Simulation summary

Hf(101̄1)/ε-GaSe(0001) stack, lattice match 2
functional: r2SCAN+rVV10
remark: this method failed a lab check: work of separation
work of separation per unit area: 1.53 J m⁻²

Ta₄AlC₃(0001)/BaAl₂O₄(0001) stack
functional: r2SCAN+rVV10
shortest interfacial contact distance: 2.41 Å
interface dipole: 2.22 eV